Computed values

DFT-PBEsol gives NbPtAg3Pd [P1, #1] a DOS within ~0.4 eV of EF of 0.602 states/eV per atom and a ΔE vs. Pm order of -2.351 meV per atom.
PET-OMat-S (machine-learned potential) predicts that Hf5WCo4 [P4/mmm, #123] has a stiffness matrix element C44 of 59.38 GPa, a Poisson's ratio (Hill) of 0.329, a polycrystalline longitudinal elastic wave velocity vl of 4.159 km s⁻¹, a polycrystalline shear wave velocity of 2.101 km s⁻¹ and an elastic Debye temperature θD of 276.6 K.
DFT-PBEsol predicts that InGa4P2As3 [Imm2] (-1% uniaxial strain along [010]) has a calculated energy band gap of 0.49 eV.
PET-OMat-S (machine-learned potential) predicts that Co2AlSn [I4/mmm, #139] has an average volume per atom of 13.7 Å3/atom.
DFT-PBEsol predicts that ZrCo2Zn [Fm-3m] has a density of 8.676 g/cc, an avg. NN distance rNN of 2.574 Å, an a-axis lattice constant of 5.945 Å and a mean distance between the zinc site and the 8 closest atoms of 2.574 Å.
r2SCAN+D3(BJ) gives ZrTi4Se10 [P-3m1] (at 1 GPa) a volume strain εV of -2.902 %.
DFT-HSE06 predicts that Rb2LaInO4 [P2/m, #10] (same cell size and shape as Rb2LaYO4) has a calculated minimum direct band gap of 3.386 eV.
DFT-PBEsol gives Cd6S4SeTe [P3m1] an average volume per atom of 26.6 Å3/atom.